* OH-terminated amorphous SiO2 (4.1 OH nm⁻²), reaction BuNH2 → C4H10N* + H* (by N-H scission, opening one of the surface's Si-O bonds; BuNH2 = butylamine), 1.45 nm² cell, gas at 10 Pa: transition-state theory on ωB97M-V//r2SCAN+rVV10 (remark: r2SCAN+rVV10 missed its lab check on sticking probabilities; one patch of a glass that a learned potential made; the slab has a lower form; with estimated vibrations) log10 of the rate constant of the reaction from the adsorbed state in s⁻¹ (250 °C) -2.0